Computed values

Task: estimate the LAK result for MgO6Sc2Sn (Imm2) (remark: doubtful: it includes the strain energy of another functional's geometry).
Answer: E_f -2.97 eV/atom

Q: What does DFT (PBEsol) give for AuCl6Cs2Sb (P4/mmm)?
A: The unit cell dimension a is 5.223 Å, the c-axis length is 11.08 Å, the volumetric mass density is 4.379 g/cm^3, the ⟨d_NN⟩ is 2.797 Å, the shortest Cl–neighbor distance in the first coordination shell is 2.612 Å and the distance from Cl to its farthest first-shell neighbor is 2.921 Å.

Q: What does DFT-LDA give for CoB (Pnma) (-2.25% biaxial strain in the (001) plane) (remark: doubtful)?
A: The D(E) averaged from about 0.2 eV below to about 0.2 eV above E_F is 0.128 states/eV per atom.

Task: estimate the LAK result for Co2NiSi2 (P3m1) (remark: doubtful: it includes the strain energy of another functional's geometry).
Answer: E_f -0.02 eV/atom

Q: What does PBE+D3 give for Ga4PBi2Sb (I-42m)?
A: The lowest optical phonon frequency at Γ (imaginary shown as negative) is 45.33 cm^-1.

Q: What does PET-OMat-S+D3(BJ) (machine-learned potential) give for Ga4AlN5 (Cm)?
A: The E_f is -0.80 eV/atom.

Q: What does LAK give for dicobalt silicide (P63/mmc) (pressurized to 3 GPa)?
A: The D(E) averaged from about 0.2 eV below to about 0.2 eV above E_F is 0.702 states/eV per atom.

Task: estimate the MS2 result for BiCa2NbO6 (P4/mmm).
Answer: D(E) averaged from about 0.2 eV below to about 0.2 eV above E_F 0.142 states/eV per atom

Task: estimate the MACE-MPA-0 (machine-learned potential) result for LaNb2O8Y (C2).
Answer: K_0 120 GPa

Task: estimate the DFT (PBEsol) result for PtPdTe2S2 (P2/m).
Answer: V/N 21.0 Å³ per atom

Q: What does DFT (PBE) give for MoRu (Pm-3m)?
A: The V/N is 15.1 Å³ per atom.

Task: estimate the r²SCAN+rVV10 result for NbW3Se4Te4 (Pm).
Answer: computed energy gap 0.00 eV